Simulation summary

compound, space group, system, theory, computed band gap [eV]
CrTl2AgCl6(010), "C2/m, #12", thickness t = 10.3 Å, HISS, 3.59